| formula | symmetry | functional | θ_D from the mean sound velocity [K] |
|---|---|---|---|
| KRbNaInF6 | F-43m | LDA+SOC | 341.9 |
| SrMgTi2O6 | Fm-3m | LDA+U | 735.5 |
| MnCoNiTl | F-43m | DFT (PBEsol) | 306.1 |
| YRhH6 | R-3m | DFT (PBEsol) | 519.2 |
| SrSbO2Cl | Cmcm | DFT (PBEsol) | 295.5 |
| SrMgGe | Pnma | r2SCAN meta-GGA | 326.9 |
| BaSrSbCl | R3m | DFT (PBEsol) | 161.7 |
| Ga7As6Sb | I-4m2 | DFT (PBEsol) | 318.0 |
| RhAsSe | Pca21 | DFT (PBEsol) | 420.8 |
| Cd3Zn4Se7 | R3m | DFT (PBEsol) | 223.9 |
| Nb2CP2 | C2/m | HSE06+D3(BJ) | 664.1 |
| In3Al3PN5 | P3m1 | DFT (PBEsol) | 431.3 |
| Zr2CuHg | P4/mmm | HSE06 hybrid DFT | 227.5 |
| Hf4Ta3WSi4 | I-42m | PET-OMat-S (machine-learned potential) | 284.3 |
| K2PbF2Cl2 | I4/mmm | DFT (PBEsol) | 198.0 |
| SnGe3Se8 | P-4 | DFT (PBEsol) | 156.6 |
| CaZnOTe | P63mc | DFT (PBEsol) | 280.5 |
| PtPd5 | Cmmm | r2SCAN meta-GGA | 250.8 |
| Sc2SbSe | P4/mmm | r2SCAN meta-GGA | 348.4 |
| CoCuAl | I4mm | DFT (PBEsol) | 494.5 |
| Mg2ScAg | P4mm | DFT (PBEsol) | 312.7 |
| MgCuIn | F-43m | DFT (PBEsol) | 268.5 |
| NbWAl | Fmm2 | DFT (PBEsol) | 394.4 |
| LiZn2InSe4 | I-42m | DFT (PBEsol) | 231.7 |